With HSE06 on r²SCAN geometries, we obtain for an H atom (neighbours In at 1.88 Å (which has 5 O), In at 2.00 Å (5 O), In at 2.25 Å (5 O); nearest O at 2.64 and 2.73 Å) at an O vacancy holding two H (charge +2; as one H on metal and a hydroxyl; the missing O was bonded to 3 In; nearest metals In at 1.8 Å, In at 2.2 Å, In at 2.3 Å, In at 3.7 Å and In at 3.7 Å) in amorphous InGaO_x (In/Ga = 3/1) (remark: such values missed their lab check, which had only other elements; a learned potential made the glass; the sign means little, as η is near 1) an electric quadrupole coupling constant C_Q of the ²H nucleus of 0.043 MHz and an electric field gradient asymmetry parameter of 0.90.